Simulation summary

Crystal	Space group	Functional	K0 [GPa]
Ga2Ru2Ti	I4/mmm	r2SCAN	205
V3HfOF17	Pc	r²SCAN+U+rVV10	23
Ag2ZnNiO4	C2/c	r2SCAN	155
SrPd4Al	P4/mmm	r2SCAN	106
La6Pd3ZnSn2	Amm2	r2SCAN	56
ZnCa3O4	P3121	r2SCAN	112
LiZr2TaC2O2	R-3m	PBEsol	167
AgBa2P	R-3m	r2SCAN	23
Be5Ge2Si3N10	I-4	r2SCAN	226
Zn3AsTe2	Pbca	r²SCAN+rVV10	51
GdGe39SbTe8Se31	P1	r2SCAN	15
SnIn4Se2S6	R3m	r²SCAN+rVV10	55
Mg32TeSe25S6	R3m	r2SCAN	68
Li3CsI4	Cmcm	r2SCAN	15
In4ZnCdLi4Se4S6	C2	r²SCAN+rVV10	45
Pd3NiCdO8	R-3m	r²SCAN+U	108